{"compound": "CdMnSe2", "space_group": "Pm, monoclinic", "system": "(100)-plane biaxial strain: +3%, cell clamped out of plane", "method": "GGA-PBEsol", "remark": "doubtful", "mh* (harmonic average over directions) [m0]": 0.355}
{"compound": "ordered Ge0.5Si0.5O2", "space_group": "F-43m, cubic", "method": "r²SCAN", "remark": "doubtful", "mh* (harmonic average over directions) [m0]": 1.719}
{"compound": "Pb2HfSnO6", "space_group": "P4/mmm, tetragonal", "system": "external pressure of 5 GPa", "method": "mBJ", "mh* (harmonic average over directions) [m0]": 0.616}
{"compound": "ZnSc2SiO6", "space_group": "I4/m, tetragonal", "system": "external pressure of 8 GPa", "method": "LDA", "remark": "doubtful", "mh* (harmonic average over directions) [m0]": 1.232}